Computed values

Crystal & Space group & Method & Net moment [μB per atom] \\
\hline
KBe$_4$AsSe$_3$ & Amm2, orthorhombic & r²SCAN & 0.00 \\
SrAl$_2$ & I4$_1$/amd, tetragonal & r²SCAN & 0.00 \\